Calculated properties

| Compound | Space group | System | Method | Remark | Average electron effective mass [mₑ] |
|---|---|---|---|---|---|
| SnYSbTe₄ | - | ultrathin sheet, on the lattice of SnBiSbTe4 | PBE | - | 0.22 |
| HfSiC₂ | P3m1 | - | PBEsol | - | 0.58 |
| CsInMoS₄ | F4̄3m | - | vdW-DF-cx | - | 0.88 |
| KCrAs₂O₇ | C2 | - | PBEsol | - | 0.71 |
| Zr2SiN4 | Imma | - | PBEsol | - | 0.36 |
| Ca₃BN₃ | P4/mmm | +1.5% uniaxial strain along [100] | LDA | - | 0.36 |
| ordered Hf₀.₇₅Ti₀.₂₅O₂ | Pmm2 | - | BLYP | doubtful | 3.35 |
| ordered AlP₀.₃₇₅As₀.₆₂₅ | R3m | +1% biaxial strain in the (0001) plane | PBEsol | - | 0.33 |
| ordered Ga₀.₄Al₀.₆As | R3m | - | LDA | - | 0.05 |
| LaTaO₄ | P2/c | -1% uniaxial strain along [001] | r2SCAN | - | 1.59 |
| Ge₃HfO₈ | Immm | +1.5% uniaxial strain along [010] | GLLB-SC | - | 0.32 |
| Ag2H2OTe | Pm | - | mBJ | - | 0.28 |
| ordered Ge₀.₅Si₀.₅SSe | C2 | +1% uniaxial strain along [001] | PBEsol | - | 0.56 |
| Sn₂LaNbO₆ | C2/m | - | PBE | - | 0.41 |
| Zn3Al2SnO8 | Cm | on the lattice of Cd3Al2SnO8 | r2SCAN+D3(BJ) | - | 0.26 |
| Hf₂N₂O | P3̄m1 | - | r2SCAN | - | 0.50 |